Computed values

HfTiO4 (space group P2/c), interstitial H; derived from HSE06, and from the study of a defect (r2SCAN, against HSE06's band edges, with one trapped carrier's self-interaction removed), and from the study of a defect (r2SCAN, against HSE06's band edges); H⁺ formation energy at the hydrogen donor level: 1.72 eV
Pt2CuSi (space group #62); r²SCAN; density: 14.07 g/cc; energy above the lowest-energy combination of other phases: 111 meV atom⁻¹; atomisation energy per atom: 5.43 eV atom⁻¹; density of states at the Fermi level: 0.31 per eV per atom
(10-17) Th3ZrO8 surface (space group #166); r²SCAN; specific surface energy: 1.0 J m-2
H3P5O9 (space group #2); r²SCAN; calculated direct gap Eg^dir: 4.51 eV
Mg4Rh7P6 (space group #229); r²SCAN; heat of formation: -0.8 eV atom⁻¹
VFe5CoPd (space group #123); r²SCAN; G-modulus: 79 GPa; Young modulus: 204 GPa
LaPd2 (space group #227); r²SCAN; density: 9.72 g/cc; energy above the lowest-energy combination of other phases: 57 meV atom⁻¹; atomisation energy per atom: 4.85 eV atom⁻¹; density of states at the Fermi level: 0.41 per eV per atom
NaGaO2 (space group Pna21); HSE; calculated Eg: 4.7 eV
SrAl2S4 (space group Fddd); r²SCAN; density: 2.73 g/cc; energy above the lowest-energy combination of other phases: -91 meV atom⁻¹; atomisation energy per atom: 4.67 eV atom⁻¹
Lu15BiO24 (space group #148); r²SCAN; heat of formation: -3.7 eV atom⁻¹
(130) Ti4ZnN2 surface (space group #63); r²SCAN; adsorption energy E_ads of F at the r2SCAN level: -2.65 eV
Na2Si2O5 (space group #56); r²SCAN; heat of formation: -2.7 eV atom⁻¹ [experimental value: Na2Si2O5 (β, P21/c): formation enthalpy = -589.8 kcal/mol (298 K, form stable up to 951 K)]
Y3Al (space group Pm-3m); GGA-PBEsol; density: 4.66 g/cc; energy above the lowest-energy combination of other phases: 35 meV atom⁻¹; density of states at the Fermi level: 1.26 per eV per atom
Ni8IrAl8Si2 (space group R3m); r²SCAN; volume per atom: 12 Å³ per atom
(101) Dy5AsS5 surface (space group #12); r²SCAN; specific surface energy: 0.7 J m-2
PtSi (space group #139); r²SCAN; bulk modulus: 134 GPa
(001) LiThB4C4 surface (space group #128); r²SCAN (remark: on (001), next to Th); r²SCAN barrier height Eb for dissociative chemisorption of gaseous CH4: 0.64 eV; r2SCAN activation energy for dissociation of adsorbed CH4: 0.88 eV; CH4 dissociation TS energy (r2SCAN): 0.64 eV
Al2Te3 (space group #169); HSE; calculated Eg: 2.0 eV [experimental value: Al2Te3 (phase not stated): band gap = 2.4 eV]
Ba2PdH4 (space group P21/m); r2SCAN+rVV10; density: 5.27 g/cc; atomisation energy per atom: 3.21 eV atom⁻¹
(101) CoCu2Ga7 surface (space group #128), spin polarization neglected; r²SCAN; specific surface energy: 0.9 J m-2
(001) Al2VO4 surface (space group #74); r²SCAN; E_vac − E_VBM: 5.7 eV
CuInSe2 (space group #12); r2SCAN+rVV10; Wulff-shape surface energy Σγ_hkl A_hkl/ΣA_hkl: 0.37 J m-2; Wulff area ratio A_{hkl}/A_total for the dominant form: 41 %; flatness of the equilibrium crystal shape: 1.59; elongation of the Wulff polyhedron: 1.04; ECS sphericity: 0.86; formation energy ΔEf for a 5 nm crystallite: -0.386 eV atom⁻¹
Ag5Nb4O12 (space group #12); r²SCAN; density: 5.90 g/cc; energy above the lowest-energy combination of other phases: 77 meV atom⁻¹; atomisation energy per atom: 5.45 eV atom⁻¹; density of states at the Fermi level: 0.12 per eV per atom
Ba4Ge3Bi (space group #38); r2SCAN+rVV10; volume per atom: 35 Å³ per atom